Computed values

hybrid DFT (HSE06) gives a calcium–fluorine defect pair (Ca_Hf–F_O) in monoclinic hafnia (charge 0, spin 1/2, on the O site with 3 Hf at a mean 2.08 Å, about C1 symmetry, nucleus: F with 2 Hf at 2.09 to 2.22 Å and 1 Ca at 2.23 Å, part of the defect, 2.94 Å from the atom with the most spin) (remark: this charge is never the stable one) a net spin on the atom (in its Voronoi cell) of 0.001 electrons.

DD-PBE0 on HSE06 geometries gives a germanium–zirconium defect pair (Ge_Al–Zr_Al) in wurtzite aluminum nitride (space group P63mc) (charge +1, spin 1/2, about Cs symmetry, nucleus: Zr with 5 N at 2.04 to 2.71 Å, part of the defect and with the most spin) (remark: hardly checked against measurements for such a metal; this charge is never the stable one; much of the isotropic part may be the PAW potential's error; the isotropic part is numerically unsure by about 3 MHz; the orbital term is left out, and may be large; the isotropic part lacks core polarization) an isotropic ⁹¹Zr hyperfine coupling a of 89.3 MHz.

RPBE//rev-vdW-DF2 predicts that the surface step SiCl3OCH(CH2N(CH3)2)(CH3)* → dmap* + SiCl3* on the Ni/Si-terminated NiSi(010) surface (axes b < a < c) (dmap: 1-dimethylamino-2-propoxide) (remark: not checked against measurements; the surface itself rearranges; may include a sideways shift of the top layer, which this method favours) has a reaction energy (each species adsorbed separately) of -0.15 eV.

DFT (LDA) gives Ba,Ta-codoped polar orthorhombic ZrO2 (Pca2₁) with 6.25% Ba and 12.5% Ta on the cation sites (zero external stress, one special quasi-random Zr26Ta4Ba2O64 cell, domain-wall-free switching with interchange of the spacer and polar layers) (remark: the same calculation in r2SCAN+rVV10 missed its lab check; real films switch at far lower fields) an intrinsic coercive field from the path's steepest slope (forward) of 11.6 MV/cm and an intrinsic coercive field from the path's steepest slope (backward) of 8.7 MV/cm.

PBE0-D3(BJ)/SMD//B3LYP-D4 gives the F⁻-induced scission of the Hf–O bond of HfF3-OSi(OH)3 (a model cluster for Hf silicate) in water (3 additional explicit water molecules, 1 M etchant, pathway in which the metal first binds the incoming group) (remark: this method missed its lab check; the change with temperature is unreliable; the metal has fewer neighbors than in many solids, so may react far more easily than its film; the metal may hold too few waters; ωB97M-V's barriers on metals are below measured ones; forms with a further bridge, which can be much lower, were left out) a log10 of the Eyring rate per bond in s⁻¹ (80 °C, 1 mol/L of etchant) of 4.4.

LAK on r2SCAN geometries predicts that an O atom (bonded to 2 In and 2 Zn; 3.01 Å from the defect) at interstitial H (charge -1; as H on metal; nearest metals Zn at 1.6 Å, Zn at 1.7 Å, Zn at 3.2 Å, Zn at 3.2 Å and Zn at 3.2 Å) in amorphous In-Zn oxide (In:Zn = 1:2) (remark: such values missed their lab check; a learned potential made the glass; usually not the lowest form at this charge) has a quadrupole coupling C_Q of ¹⁷O of -1.87 MHz.

B3LYP-D4/C-PCM gives the transition state in the aqueous oxidation of the Ge-H bond of GeH3-H by H2O2 with HCl (3 further explicit waters, etchant at 1 mol/L, its parts already together, one-step oxidation; at this point: Ge-O forms, H-O forms, Ge-H breaks and O-O breaks) a Ge-H distance (bond to the leaving group) of 1.624 Å, a magnitude of the imaginary frequency of 820 cm-1, a Ge-O distance (forming bond) of 2.999 Å and an angle between the forming bond and the bond to the leaving group of 9 degrees.

DFT (r2SCAN) predicts that migration of the helium interstitial in ruthenium monosilicide (space group Pm-3m) (at the highest-energy saddle point for 3D diffusion, He coordinated by 2 Ru and 3 Si) has a vibrational energy ħω of He in the fixed host (lower of two modes across the path) of 70 meV and a vibrational energy ħω of He in the fixed host (higher of two modes across the path) of 87 meV.

RPBE on rescaled r2SCAN geometries gives I at a vacancy trap on the Hf sublattice of hafnium nitride (space group Fm-3m) (remark: not checked against measurements; the lowest interstitial has a host atom off its site, which may take a high barrier to reach; the small cell strains the interstitial, raising its energy) a log10 of the vacancies per host atom needed to trap half of the I (100 °C) of -84.8, a log10 of the vacancies per host atom needed to trap half of the I (400 °C) of -46.8 and a log10 of the vacancies per host atom needed to trap half of the I (800 °C) of -29.2.

DFT (LDA) predicts that tetragonal P42/nmc HfO2 with Y and Mo substituting 12.5% and 6.25% of the cations, respectively (σ = 0, single SQS configuration, Hf26Y4Mo2O64) (remark: not checked against measurements; the tetragonal cell is distorted, and is tetragonal only on average) has a mean optical permittivity of 5.30.

r2SCAN+rVV10 predicts that a free-standing (0001) film of 6 cation layers cut from hexagonal (P-3m1) La2O3 (uncapped and unpassivated, modeled in a 2×2 cell, hkl referred to a 3.9 × 3.9 × 6.1 Å unit cell) (remark: not checked against measurements) has an effective coordination number in cation layer 1 (counted from the surface, mean of both faces) of 4.9, an effective coordination number in cation layer 2 (counted from the surface, mean of both faces) of 6.0 and an effective coordination number in cation layer 3 (counted from the surface, mean of both faces) of 6.0.

r2SCAN with semicore states predicts that an O atom (bonded to 3 Ga at 1.81 to 1.99 Å) in non-crystalline Ga2O3 (undefected host, quenched structure no. 8) (remark: such values missed their lab check; a learned potential made the glass) has a quadrupole coupling C_Q of ¹⁷O of 3.57 MHz.